Simulation summary

LAK on r2SCAN geometries predicts that a Ga atom (bonded to 4 O; 3.39 Å from the defect) at an O vacancy holding one H (charge -1; as H on metal; the missing O was bonded to 1 Ga and 3 Zn; nearest metals Zn at 1.9 Å, Zn at 2.0 Å, Ga at 2.1 Å, Zn at 2.7 Å and Ga at 2.8 Å) in In-Ga-Zn oxide (amorphous, 1:3:6 metal atomic ratio) (remark: such values missed their lab check; a learned potential made the glass; metals trap two of the electrons, and in HSE06 such forms are almost never as stable as charge +1) has a quadrupole interaction constant C_Q of the ⁷¹Ga nucleus of 5.7 MHz.

RPBE on rescaled r2SCAN geometries predicts that a freestanding (101) thin film (t = 0.75 nm) of copper dialuminide (space group I4/mcm) (12 atomic layers, both faces Al-terminated and cut 0.34 Å above the next Cu layer, with 4.3 F atoms/nm² adsorbed in an ordered layer on the top face) (remark: not checked against measurements) has an energy of adsorption per fluorine atom from 1/2 F2, negative when bound, neglecting zero-point vibrations of -3.99 eV.

RPBE//r2SCAN+rVV10 predicts that the reaction Mg(CH3)2* → Mg vacancy + Mg(CH3)2(g) at a top Mg atom (originally bonded to 3 O and 3 F) on fluorinated MgO(111), with 13.1 F per nm² (1.22 nm² cell) (remark: not checked against measurements) has an energy cost of releasing the etch product from the surface into the gas phase of 2.58 eV.

optB88-vdW//rev-vdW-DF2 predicts that adsorbed CH3OH on Ru(0001) with preadsorbed O at 9.8 atoms/nm² (1.02 nm² cell) (remark: the same calculation in rev-vdW-DF2 missed its lab check on clean surfaces) has an energy of adsorption (negative = exothermic) of -1.23 eV and a change in E_ads with respect to the pristine surface (positive = less strongly bound) of -0.45 eV.

r2SCAN ΔSCF on HSE06 geometries gives a Si atom (bonded to 4 Si at 2.35 to 2.37 Å; 2.8 Å from the defect's centre; 7.4 Å into the Si0.5Ge0.5 from the Si0.5Ge0.5/SiO2 interface at the channel's upper face) at interstitial H (charge -1; 7.2 Å into the Si0.5Ge0.5 from the Si0.5Ge0.5/SiO2 interface at the channel's upper face) in a stack of HfO2/SiO2/Si0.5Ge0.5(001) (channel strained to Si) (remark: atoms' shifts narrowly missed their lab check; one small model of the interface; the alloy is an ordered stand-in; the frozen core made Si's shifts 12% too large in test molecules) a Si 2p core-level shift relative to the mean binding energy inside defect-free Si0.5Ge0.5 of -0.29 eV.

DFT-PBEsol predicts that the band of the rock of CH3 bonded to O (4 modes per cell) at the reacting site after the step O-Hf(OMe)3* + H2S → O-Hf(OMe)2(SH)* + MeOH (earlier: Hf(OMe)4 monomer binds at O-H and loses OMe as MeOH) on α-cristobalite SiO2(101) with 4.9 single silanols per nm² (1.6 nm² cell) (remark: not checked against measurements; the product may have lower forms) has an infrared band strength per cell for out-of-plane polarisation of 69 km/mol.

r2SCAN+rVV10 gives the band of the Hf-O stretch of O bonded to Hf and Mo (mixed with the antisymmetric Hf-O stretch of O bonded to three Hf and Mo; Mo-O stretch of O bonded to three Hf and Mo; one mode per cell) at the reacting site after the step O-H* + MoO2Cl2 → O-MoO2Cl* + HCl on hydroxylated (-111)-oriented monoclinic HfO2 surface with 2.3 × 10¹⁴ terminal and 2.3 × 10¹⁴ bridging OH per cm² (1.3 nm² cell) (remark: the product may have lower forms) an average bond length for the stretching mode of 2.198 Å, a bond-projected interatomic force constant in Cartesian coordinates of 2.7 eV/Å² and a relative weight of the specified vibration in the band of 43 %.

HSE06 on r2SCAN geometries gives an In atom (neighbours O at 2.04, 2.07, 2.09, 2.11 and 2.34 Å; nearest metal Zn at 3.04 Å; 3.65 Å from the defect) at an O vacancy holding one H (charge 0; as H on metal; the missing O was bonded to 1 In and 2 Ga; nearest metals Ga at 1.8 Å, Ga at 2.2 Å, In at 2.4 Å, In at 3.2 Å and In at 3.7 Å) in amorphous InGaZnO4 (cooled at 3 K/ps) (remark: not checked against measurements; a learned potential made the glass; it may ionize in a larger cell; this method's Ga and In couplings were 30 to 70% too small in two measured radicals; the isotropic part lacks core polarization; this form is never the stable one in HSE06) an isotropic part of the ¹¹⁵In hyperfine tensor of 189 MHz, a ¹¹⁵In hyperfine coupling tensor principal component (smallest in magnitude) of 186 MHz, an intermediate-magnitude principal value of the ¹¹⁵In hyperfine tensor of 188 MHz and a strongest principal hyperfine coupling to the indium-115 nucleus of 193 MHz.

rev-vdW-DF2 predicts that the splitting of surface-bound CH3CHCH2 into surface-bound CH2CHCH2 and H on the Al/Rh-terminated (110) face of RhAl already carrying 5.9 Al(CH3) adsorbates per square nanometer (1.01 nm² cell) (remark: this method missed its lab check on clean surfaces' barriers; the surface itself rearranges; an adsorbed state may be short-lived; the layer rearranges into a higher form than its reference, and a lower one may exist) has an activation energy of the reverse reaction from the separately adsorbed products of 1.30 eV.

LAK on r2SCAN geometries gives an O atom (bonded to 2 Ga and 1 Zn; to 2 Ga and 2 Zn without the defect; 2.15 Å from the defect) at an O vacancy holding one H (charge +1; as H on metal; the missing O was bonded to 2 Ga and 2 Zn; nearest metals Zn at 1.7 Å, Ga at 1.9 Å, Ga at 2.3 Å, Zn at 2.4 Å and Ga at 3.4 Å) in amorphous In-Ga-Zn oxide (In:Ga:Zn = 1:3:2) (remark: such values missed their lab check; a learned potential made the glass) a ¹⁷O C_Q of 5.23 MHz.

HSE06 ΔSCF on r2SCAN+rVV10 geometries gives a C atom (bonded to 3 H and C; 5.3 Å above the adsorbate-free surface's top heavy atom; one of 3 alike) of intact adsorbed Zr(NEtMe)4 on amorphous Al2O3 bearing 7.2 OH groups per square nanometer (coverage 0.45 per nm²) (remark: not checked against measurements; one small patch, and a learned potential made the glass; the surface is metastable, as it has a lower form; at best metastable, as a reacted form is lower; a bond of the surface opens) a ΔBE(C 1s) relative to the C bonded to 3 H and C in gaseous tetrakis(ethylmethylamino)zirconium of 0.11 eV.

hybrid DFT (HSE06) gives a regular oxygen atom near the interface of amorphous Al2O3 on ZnO(11-20) (5.3 Å into the amorphous Al2O3 from interface 2, total charge +1, reaction: among the atoms of O-H, a step that breaks O-Al, Al-O, Al-O, Al-O and O-H and forms O-H, Al-O, Al-O, Al-O, Al-O and Al-O) (remark: one path at one site in one model; not checked against measurements) a reaction energy of 1.24 eV.

HSE06 ΔSCF on r2SCAN+rVV10 geometries gives a Cl atom (in ClMoO2; bonded to Mo) of the adsorbed product of the step S-H* + MoO2Cl2 → S-MoO2Cl* + HCl on Ge(100)-(2×1) with one SH and one H coadsorbed on each dimer in a non-alternating arrangement along the row (coverage 0.78 per nm²) (remark: its lab check passed, but had no case like this; the product may have lower forms; less sure, as electrons probably drifted into a level that the hole pulls down) a BE(Cl 2p3/2) relative to E_vac of the surface prior to adsorption (single-line experimental calibration) of 204.26 eV.

r2SCAN+rVV10 gives a parallel bilayer of H-WTe2 in AbA AbA stacking (sites lettered from the bottom, anions in capitals) (remark: not checked against measurements) a relative energy with respect to AbA BcB stacking of 81.15 meV per unit cell and a vdW gap d_vdW (atomic plane to atomic plane) of 4.264 Å.

rev-vdW-DF2 predicts that EtCp adsorbed on Ir(100) has a smallest bond length between C of the adsorbate and Ir of the surface of 2.14 Å and a longest carbon-carbon bond length in the adsorbate of 1.54 Å.

r2SCAN+rVV10 gives the reaction HBr(g) → Br(surface) + 1/2 H2(g) on originally adsorbate-free Si(111) in the (2×2) adatom/rest-atom reconstruction, with 3.9 Br nm⁻² added by adsorption (1.53 nm² cell) (remark: this method missed its lab check on metals) an average reaction energy from zero to this coverage of -1.90 eV.

PBEsol ΔSCF on r2SCAN+rVV10 geometries gives a C atom (in C7H11NZr; bonded to 3 H and N; one of 2 alike) of the adsorbed product of the step O-H* + O-Zr(C5H5)(NMe2)2* → (O)2Zr(C5H5)(NMe2)* + HNMe2 (earlier: ZrCp(NMe2)3 binds at O-H and loses NMe2 as HNMe2) on hydroxylated (0001) surface of hexagonal La2O3 with 10.0 OH groups per nm² (coverage 0.83 per nm²) (remark: not checked against measurements; one of several forms of this termination; the surface is metastable, as it has a lower form; the product may have lower forms; a little less sure, as it converged slowly) a C 1s BE shift vs. C bonded to 3 H and N in ZrCp(NMe2)3(g) of -1.86 eV.

hybrid DFT (HSE06) predicts that the V_PH complex close to the Al2O3/InP(001) (In-terminated) interface (2.0 Å into the InP from interface 1, the upper cation-terminated (001) face of InP against Al2O3) (remark: one site in one model; includes a wider rearrangement of the stack; not checked against measurements) has a dissociation energy to interstitial H 9.1 Å inside the InP, Fermi level at the bottom of the InP conduction band of 1.51 eV.

HSE06 ΔSCF on r2SCAN geometries gives a nearest-neighbor Sr_Zr–Nb_Zr pair in monoclinic zirconia (charge -1, atom: O with 1 Nb at 1.84 Å, 1 Zr at 2.18 Å and 1 Sr at 2.35 Å, 1.8 Å from the defect) (remark: such values missed their lab check) an O 1s BE shift referenced to the same crystallographic site in the pristine host of -0.06 eV and an O 1s core-level shift with respect to the site-averaged pristine bulk value of -0.31 eV.

hybrid DFT (HSE06) predicts that an N vacancy decorated with 2 H atoms in the interfacial region of Si3N4 on the polar faces of Al0.25Ga0.75N (1.2 Å into the amorphous Si3N4 from interface 1, the metal face, (0001), of Al0.25Ga0.75N against Si3N4) (remark: one site in one model; one charge is only metastable; this method missed its lab check) has a +1/0 CTL relative to the Al0.25Ga0.75N VBM of 3.97 eV.

G0W0@r2SCAN + r2SCAN relaxation energies predicts that a Pd_Hf center in ordered Hf0.5Zr0.5O2 (space group P21) (an ordered alloy) (remark: less sure for a partly filled d or f shell; the host's gap may be too narrow; not converged with the cell's size; not checked against measurements) has a (+/0) defect level above the top of the valence band of 0.64 eV, a (0/-) defect level above the top of the valence band of 2.07 eV, a (-/2-) defect level above the top of the valence band of 2.91 eV, a (2-/3-) defect level above the top of the valence band of 3.89 eV and a (3-/4-) defect level above the top of the valence band of 4.27 eV.

DFT (r2SCAN) predicts that oxygen vacancy near the Al2O3/In0.5Ga0.5As(110) interface (0.3 Å into the amorphous Al2O3 from interface 1, the upper (110) face of In0.5Ga0.5As against Al2O3, total charge +1, reaction: H in the O vacancy → the vacancy + H on a nearby anion) (remark: one path at one site in one model; may include a change elsewhere in the stack; the climb out of an intermediate well exceeds this barrier; more than one step, with one saddle converged; the products have a lower arrangement; not checked against measurements) has a back-reaction barrier, Eb,rev of 0.05 eV.

HISS gives a N_O center in cubic yttrium oxide (space group Ia-3) (net spin 2 μB at charge +3 and 1 μB at charge +2) (remark: it has rearranged away from the named sites; one charge is never the lowest (negative U); this method missed its lab check) a (3+/2+) defect level above the top of the valence band of 1.68 eV and a (3+/2+) defect level below the bottom of the conduction band of 4.74 eV.

LAK on r2SCAN geometries gives an O atom (bonded to 2 Ga and 1 Zn at 1.84 to 1.95 Å) in amorphous Ga-Zn oxide (Ga:Zn = 1:1) (defect-free, quenched sample 4) (remark: such values missed their lab check; a learned potential made the glass) a ¹⁷O C_Q of 4.28 MHz.